With r2SCAN, we obtain for Tl2P2S6 (space group Immm) (anion: S) an energy of hydrolysis to H2S of -0.49 eV per H₂O.
With r²SCAN+rVV10, we obtain for LiGaS2 (space group Pna21) (anion: S) an energy of hydrolysis to H2S of 0.02 eV per H₂O.